Simulation summary

With GGA-PBEsol, we obtain for InSb2Te (P-1) an a-axis lattice constant of 4.288 Å, a b lattice parameter of 6.924 Å, a lattice parameter c of 9.004 Å, a volumetric mass density of 6.858 g/cm3, an average nearest-neighbor distance of 2.930 Å and an average distance d$_{avg}$ from Sb to the 6 nearest atoms of 3.097 Å.
With r²SCAN, we obtain for ZrRhNiCu (Pmmm) (under uniaxial strain of +3% in the [001] direction) an a-axis lattice constant of 3.573 Å, a b lattice parameter of 3.870 Å, a lattice parameter c of 4.105 Å, a volumetric mass density of 9.257 g/cm3, an average nearest-neighbor distance of 2.633 Å and a minimum first-shell coordination distance d$_{min}$ of Rh of 2.633 Å.
With GGA-PBEsol, we obtain for RbAsF$_4$ (C2) (remark: doubtful) an a-axis lattice constant of 8.007 Å.
With r²SCAN, we obtain for Cs3PS3 (R3m) (+1.5% uniaxial strain along [1-100]) an a-axis lattice constant of 11.01 Å, a lattice parameter c of 6.998 Å, a volumetric mass density of 3.600 g/cm3, an average nearest-neighbor distance of 2.700 Å, a minimum first-shell coordination distance d$_{min}$ of Cs of 3.461 Å and a longest Cs–X distance (X = first-shell neighbor) of 4.455 Å.